First-principles data

Al2BP2As in I-4m2, (100) surface, 7.3 Å film
functional: HSEsol
CBM depth below vacuum: 4.62 eV

Fe$_5$PtPdNi$_3$(0 1 0) surface in Amm2, 7.2 Å slab
functional: SOGGA
electron work function: 4.71 eV